Zn6Cu12Ge5PoSe24 (space group No. 5); HSE; theoretical density: 5.55 g/cm^3; energy relative to competing phases: 18 meV per atom